DFT results

An ordered monolayer of the carboxylic acid C9H18O2 (R-COOH → RCOO* + ½ H2, R = octyl) on (111) face of bare rhodium (surface density 5.36 molecules per nm², 1 in each cell) was studied in rev-vdW-DF2, where its number of gauche bonds in the tails equals 0 per cell, its mean number of bonds to the surface equals 2 per molecule and its mean bond length from the molecule's O to the surface's Rh equals 2.08 Å.
Within rev-vdW-DF2, an ordered monolayer of the carboxylic acid C5H10O2 (R-COOH → RCOO* + ½ H2, R = butyl) on clean RuAl(110) surface (surface density 5.32 molecules per nm², 2 in each cell) (remark: r2SCAN+rVV10's magnetism here may be an artefact) is found to have a number of gauche bonds in the tails of 0 per cell, a mean number of bonds to the surface of 2 per molecule, a mean bond length from the molecule's O to the surface's Al of 1.91 Å and a mean bond length from the molecule's O to the surface's Ru of 2.13 Å.
An ordered monolayer of the phosphonic acid C18H39O3P (R-PO(OH)2 → RPO3H* + ½ H2, R = octadecyl) on (110) face of bare tungsten (surface density 4.04 molecules per nm², 2 in each cell) was studied in rev-vdW-DF2, where its number of gauche bonds in the tails equals 0 per cell, its mean number of bonds to the surface equals 2.5 per molecule and its mean bond length from the molecule's O to the surface's W equals 2.23 Å.
An ordered monolayer of the alkyne C12H5F17 (R-C≡CH → RCC* + ½ H2, R = 1H,1H,2H,2H-perfluorodecyl) on (100) face of bare copper (surface density 3.16 molecules per nm², 1 in each cell) was studied in rev-vdW-DF2, where its number of gauche bonds in the tails equals 0 per cell, its mean number of bonds to the surface equals 6 per molecule and its mean bond length from the molecule's C to the surface's Cu equals 2.13 Å.
An ordered monolayer of the phosphonic acid C11H26NO3P (R-PO(OH)2 → RPO3H* + ½ H2, R = 11-aminoundecyl) on clean TiN(100) surface (surface density 3.74 molecules per nm², 1 in each cell) was studied in rev-vdW-DF2, where its number of gauche bonds in the tails equals 0 per cell, its mean number of bonds to the surface equals 2 per molecule and its mean bond length from the molecule's O to the surface's Ti equals 2.07 Å.
An ordered monolayer of the amine C12H27N (R-NH2 → RNH2*, R = dodecyl) on unpassivated θ-TaN(0001), Ta-terminated (surface density 3.84 molecules per nm², 2 in each cell) was studied in rev-vdW-DF2, where its number of gauche bonds in the tails equals 0 per cell, its mean number of bonds to the surface equals 1 per molecule and its mean bond length from the molecule's N to the surface's Ta equals 2.33 Å.